First-principles data

| Crystal | Case | Functional | Remark | Result |
|---|---|---|---|---|
| m-hafnium(IV) oxide | complex formed by fluorine replacing oxygen and lanthanum replacing hafnium, charge -1, spin 1/2, on the O site with 3 Hf at a mean 2.08 Å, about C1 symmetry, nucleus: O with 4 Hf at 2.12 to 2.29 Å, 2.12 Å from the atom with the most spin | PBEsol on HSE06 geometries | this charge is never the stable one | isotropic ¹⁷O HFCC -1.04 MHz; ¹⁷O anisotropic hfi parameter (A∥ − a)/2 -6.18 MHz; oxygen-17 quadrupole coupling constant (QCC) 0.27 MHz; ∫(ρ↑ − ρ↓) dV over the atom's Voronoi cell 0.078 electrons |
| a Si vacancy with added 3 H near the interface of nitrided SiO2 on 4H-SiC(11-20) | 2.2 Å into the 4H-SiC from interface 1 | hybrid DFT (HSE06) | one site in one model; the defect moves or rebonds away from this site; not checked against measurements | binding energy (positive if bound) relative to 3 free H atoms (Fermi level at the VBM of 4H-SiC) 9.41 eV |